## Pb3 Se4 Sn1 [R3̄m]
TPSSh results
theoretical energy band gap: 0.47 eV

## Cd1 Pb2 S3 [Immm], lattice fixed to that of MgPb₂S₃
r²SCAN results
theoretical energy band gap: 0.71 eV

## Ag1 Li2 S4 Sb1 [I4̄2m], lattice fixed to that of Li₂AgAsS₄
DD-RSH-CAM results
theoretical energy band gap: 3.22 eV

## Ti3GeN2 [P63/mmc]
optB88-vdW results
theoretical energy band gap: 0.00 eV